DFT results

Task: estimate the DFT (r2SCAN) result for cleavage through a sheet of interstitial H in the (111) plane of cubic Co1 Si2 (Fm-3m, No. 225) (fluorite-type structure, 2.05 H per nm² or 1 per 4 primitive cells of the plane, neutral cell, cut between atomic planes 1.53 Å apart, with Si outermost on both sides) (remark: not checked against measurements).
Answer: segregation energy per H atom from the bulk to the relaxed fracture surface (negative for an embrittler) -1.38 eV, relative change in relaxed W_sep vs. the pure crystal -13.5 % and ideal work of separation to form two relaxed surfaces 2.91 J/m²